First-principles data

Formula	Symmetry	System	Method	Remark	Result
sodium tetrahydridoborate (NaBH4)	P4_2/nmc, no. 137	H interstitial	r²SCAN with HSE06 band edges	-	transition level (-/+) above E_v 4.19 eV; transition level (-/+) below E_c 3.42 eV
CaY2ZrO6	R3	Y vacancy, site 3a at 0 0 0.72, in the growth that favours it most	r²SCAN with HSE06 band edges	-	formation energy (E_F = E_g/2) 1.12 eV
Ni4 P16 V1 (100)	C2/c, no. 15	outermost layer 2 P, subsurface P and, on the other side, outermost layer P, subsurface P and 2 Ni	r²SCAN	-	mean E_surf 0.91 J/m^2; half the trace of the mean surface stress tensor (tensile positive) 2.2 N/m
Y0.5Sc0.5B2	P6/mmm	random alloy	r²SCAN	-	E_form -0.73 eV atom⁻¹
Ge1 Si3 Y4 (010)	Pmm2, no. 25	outermost layer Y2Si2, subsurface Y2GeSi	r²SCAN	-	E_vac − E_F 3.73 eV
disilicon dinitride oxide (Si2ON2)	Cmc2_1, no. 36	Na at the Si position	DD-RSH-CAM	further charges may be stable	triple acceptor level (3-/2-) above E_v 4.21 eV; triple acceptor level (3-/2-) below E_c 3.92 eV
Ca1 Mn1 Sb2 (101)	P4/nmm, no. 129	outermost layer Sb, subsurface MnSb	r²SCAN+rVV10	-	direction-averaged surface stress (tensile positive) 0.4 N/m
CdP4	P21/c	S on P's site, site 4e at 0.26 0.21 0.75, in the growth that favours it most	r²SCAN with HSE06 band edges	further charges may be stable	formation energy (E_F = E_g/2) 1.28 eV
palladium monoselenide (PdSe)	P4_2/mbc, no. 135	Li at an interstitial site, growth conditions most conducive to defect formation	r²SCAN with HSE06 band edges	-	formation energy in the +1 charge state with the Fermi level at the valence band maximum -0.26 eV; formation energy in the 0 charge state with the Fermi level at the valence band maximum 0.65 eV
Co1 P1 W1	Pnma, no. 62	neutral P vacancy, at the P-rich extreme	r²SCAN	-	formation energy E_f 2.64 eV
hexagonal perovskite Ba5Nb4O15 (01-11)	-	outermost layer Ba, subsurface O, from the bulk band edges	r²SCAN	-	EA 1.68 eV
As2 Ba3 Cr2 O5 Sc2 (103)	I4/mmm, no. 139	outermost layer half a plane of Ba, subsurface As	r²SCAN	-	specific surface energy 0.94 J/m^2
Nb4 O15 Sr5 (0001)	P-3c1, no. 165	outermost layer Sr, subsurface 3 O, from the bulk band edges	HSE	-	EA 1.98 eV
orthorhombic beryllium silicon nitride	-	Si antisite on the N site, 4a (0.08, 0.62, 0.37)	HSE	further charges may be stable	acceptor level (-/0) above E_v 3.74 eV; acceptor level (-/0) below E_c 2.76 eV
Ca2 O4 V1 (111)	Pbam, no. 55	outermost layer 2 O, subsurface CaO, from the bulk band edges	HSE	-	EA 1.75 eV
Cd2 Hg2 Te5 Zn1 (1110)	I-4m2, no. 119	outermost layer Cd2 Hg2 Te5 Zn1, subsurface Cd2 Hg2 Te5 Zn1	r²SCAN+rVV10	-	calculated surface bandgap E_g 0.46 eV
monoclinic HfO2	P21/c	Sn on Hf's site next to interstitial Cu	r²SCAN	some electrons of Sn_Hf–Cu_i(-3) may be the host's own; the host may rearrange around Sn_Hf–Cu_i(-3)	transition level (3-/-) above E_v 4.37 eV
Ga1 Ge1 N1 Sr2	P2_1/m, no. 11	C at the N position	r²SCAN with HSE06 band edges	-	number of unpaired spins in charge state 0 1; number of unpaired spins in charge state -1 0.00
ScRhZn4	F-43m	(111) surface, ending in Sc over Zn	r²SCAN	-	E_vac − E_F 3.65 eV
Cs3B6H12Se4Br	P63mc	interstitial H	HSE	-	transition level (-/+) above E_v 2.43 eV; transition level (-/+) below E_c 3.19 eV
Ga1 Mg1 O4 Sc1	Imma, no. 74	Mg antisite on the Sc site	r²SCAN with HSE06 band edges	further charges may be stable	zero-phonon energy for electron capture at a centre of charge 0 3.49 eV; structural relaxation energy after a defect of charge 0 captures an electron 1.28 eV; ⟨ħω⟩ (e⁻ capture, initial q = 0) 55 meV; lower bound on the electron–phonon coupling strength (Huang–Rhys S) for electron capture at defect charge 0 23.2; classical electron capture barrier for charge state 0 0.95 eV; emission peak energy for radiative electron capture in charge state 0 2.21 eV
Ca1 Cu5 (10-11)	P6/mmm, no. 191	outermost layer half a plane of Cu, subsurface Cu and Cu and, on the other side, outermost layer half a plane of Cu, subsurface CaCu2	r²SCAN	-	mean E_surf 1.42 J/m^2; half the trace of the mean surface stress tensor (tensile positive) 1.1 N/m
Au2 Ba1 P4	Fddd, no. 70	O at the P position, growth conditions most conducive to defect formation	r²SCAN with HSE06 band edges	-	formation energy in the +1 charge state with the Fermi level at the valence band maximum 2.70 eV; formation energy in the 0 charge state with the Fermi level at the valence band maximum 3.28 eV; formation energy in the -1 charge state with the Fermi level at the valence band maximum 3.58 eV
barium zinc fluoride (BaZnF4)	Cmc2_1, no. 36	Ba vacancy	r²SCAN with HSE06 band edges	further charges may be stable	number of unpaired spins in charge state -1 1; number of unpaired spins in charge state -2 0.00